## monoclinic ScGeSbTe4 [Cm]
HSE results
theoretical widest band gap in the vicinity of the Fermi level: 0.560 eV
theoretical highest occupied to lowest unoccupied eigenvalue gap: 0.560 eV